Compound, Case, Functional, Remark, Valence band maximum relative to the vacuum above [eV], Conduction band minimum relative to the vacuum above [eV]
6L MoS₂ (AbA/BcB/CaC/AbA/BcB/AbA), "site order: bottom to top, uppercase = anion", rev-vdW-DF2, not checked against measurements, -5.511, -4.666